First-principles data

Formula, Functional, Remark, Dissociation energy at 0 K [eV]
gas-phase dissociation SiH2(SMe)⁺ → SiH2 + SMe⁺, ωB97M-V//ωB97X-D3(BJ), not checked against measurements, 4.94
gas-phase reaction MoH(CO)⁻ → Mo(CO) + H⁻, ωB97M-V//ωB97X-D3(BJ), not checked against measurements; a ground state's spin is unsure, 3.08